When interstitial O impurity in the Σ23 (5 -14 3)/(-5 -13 6) asymmetric boundary of bcc Mo, misorientation angle 40.5° (stability rank 17 (of 86 sites, from the most stable down) by ML interatomic potential, 0.66 solute atoms per nm² of area) is calculated with DFT-r2SCAN, the min. O-Mo interatomic distance, d_min is 2.01 Å, the QTAIM (Bader) atomic charge of the O solute is -1.27 e and the atomic volume of the O solute (Voronoi) is 10.9 Å³.